First-principles data

vdW-DF-C09 predicts that In2Pd (space group P4/nmm, No. 129) (remark: doubtful: it includes the strain energy of another functional's geometry) has a formation energy of -0.23 eV atom⁻¹. PET-OMAD-S (machine-learned potential) gives GaTa3 (space group P4/mmm, No. 123) a formation energy of -0.16 eV atom⁻¹. BEEF-vdW gives ZnIr2Zr (space group P4/mmm, No. 123) a formation energy of -0.67 eV atom⁻¹. LDA predicts that ZnMgSSe (space group Cc, No. 9) has a formation energy of -1.04 eV atom⁻¹. PET-OMat-S (machine-learned potential) predicts that YAuS2 (space group R-3m) has a formation energy of -1.34 eV atom⁻¹. HSE06 gives Ca3SrSb8 (space group Cm, No. 8) a formation energy of -0.70 eV atom⁻¹. r²SCAN gives Ti2Hf2O (space group P-3m1, No. 164) a formation energy of -1.03 eV atom⁻¹. HSE06 gives InAlZnY3 (space group I4/mmm, No. 139) a formation energy of -0.50 eV atom⁻¹. vdW-DF2 predicts that Ti6Al2N (space group P-3m1) has a formation energy of -0.63 eV atom⁻¹. r2SCAN+SOC predicts that NaK3N4I2 (space group Cm, No. 8) (remark: doubtful: it includes the strain energy of another functional's geometry) has a formation energy of -0.73 eV atom⁻¹. LDA gives Mo3SnSe8 (space group R-3, No. 148) (remark: doubtful: it includes the strain energy of another functional's geometry) a formation energy of -0.21 eV atom⁻¹. rSCAN predicts that AlIrO4 (space group Cmmm, No. 65) has a formation energy of -1.87 eV atom⁻¹.